First-principles data

RbPbTlBr6 (P312) by DFT (LDA) (remark: doubtful) -> direction-averaged hole mass m_h (harmonic mean) 4.423 m_e
MgZn5SSe5 (Pm) by r²SCAN+D4 -> direction-averaged hole mass m_h (harmonic mean) 0.341 m_e